Simulation summary

Sn3C2Ge [P3m1] by PBE -> E_f 0.74 eV atom⁻¹
Ga5InN6 [P-3m1] by LDA -> computed lowest direct bandgap 0.626 eV
ε-iron monosilicide [P213] by r²SCAN -> computed bandgap 0.32 eV; vs measured: band gap 0.06 eV (B20, approximate value)
HfTi3Si4 [Pm], -4.5% equibiaxial strain in (001) by PBEsol -> computed bandgap 0.00 eV
hafnium(IV) silicate [Ima2], at a pressure of 3 GPa by revTPSS -> me* 0.65 m_e
Pd5CoSn2 [Pmm2], at 2.5 GPa by PBEsol -> total DOS at the Fermi energy 0.639 states/eV per atom, near-EF spin polarization -40.45 %, largest atomic spin magnetic moment 1.642 Bohr magnetons
BP [R-3m] by HSE06@PBE -> computed bandgap 1.45 eV; vs measured: BP (F-43m): band gap 2.0 eV (298 K)
Ir3Pb2Se2 [R-3m] by PW91 -> computed bandgap 0.00 eV